Simulation summary

Task: estimate the HSE03 result for La4Au2Zn3Ag3 (Fmm2).
Answer: D(E) averaged from about 0.4 eV below to about 0.4 eV above E_F 0.642 states/eV per atom

Task: estimate the AM05 result for Sc2ZrTiAg8 (I4/mmm).
Answer: D(E) averaged from about 0.4 eV below to about 0.4 eV above E_F 0.515 states/eV per atom, spin polarisation near the Fermi level 8.11 % and max. atomic spin moment m_s 0.587 μ_B

Q: What does DFT (r2SCAN) give for HfTaPt10 (C2/m) (-3% biaxial strain in the (001) plane, other dimensions held)?
A: The D(E) averaged from about 0.4 eV below to about 0.4 eV above E_F is 0.664 states/eV per atom, the E_strained − E_unstrained is 54.17 meV per atom and the mean biaxial stress (tension positive) is -20.04 GPa.

Task: estimate the r²SCAN+rVV10 result for Sn2S3 (C2/m).
Answer: D(E) averaged from about 0.4 eV below to about 0.4 eV above E_F 0.311 states/eV per atom and ω_max(Γ) of the simulation cell 297.1 cm⁻¹

Task: estimate the DFT (r2SCAN) result for Ta2VCN2 (Ama2).
Answer: D(E) averaged from about 0.4 eV below to about 0.4 eV above E_F 0.279 states/eV per atom

Task: estimate the N12 result for Ti2VC2Si (P63mc).
Answer: D(E) averaged from about 0.4 eV below to about 0.4 eV above E_F 0.395 states/eV per atom

Task: estimate the HSE12s result for Mg2ScAg3 (P4/mmm).
Answer: D(E) averaged from about 0.4 eV below to about 0.4 eV above E_F 0.387 states/eV per atom

Q: What does DFT (PBEsol) give for NbZr5C6 (P-3m1)?
A: The D(E) averaged from about 0.4 eV below to about 0.4 eV above E_F is 0.227 states/eV per atom, the polycrystalline shear modulus in the Voigt-Reuss-Hill approximation is 180.1 GPa, the isotropic Young's modulus in the Voigt–Reuss–Hill (VRH) scheme is 435.5 GPa, the elastic stiffness coefficient c11 is 482.9 GPa, the elastic stiffness coefficient c12 is 125.1 GPa and the elastic stiffness coefficient c13 is 140.9 GPa.

Task: estimate the OFR2 result for Y2MoWO8 (C2).
Answer: D(E) averaged from about 0.4 eV below to about 0.4 eV above E_F 0.276 states/eV per atom, spin polarisation near the Fermi level 40.23 % and max. atomic spin moment m_s 1.391 μ_B

Q: What does AM05 give for Y3ScHf4Ag4 (Cm)?
A: The D(E) averaged from about 0.4 eV below to about 0.4 eV above E_F is 0.870 states/eV per atom.

Task: estimate the BEEF-vdW result for PtAu2Zn (Cmm2).
Answer: D(E) averaged from about 0.4 eV below to about 0.4 eV above E_F 0.310 states/eV per atom

Task: estimate the hybrid DFT (HSE06) result for Mo3Rh5 (Amm2).
Answer: D(E) averaged from about 0.4 eV below to about 0.4 eV above E_F 0.544 states/eV per atom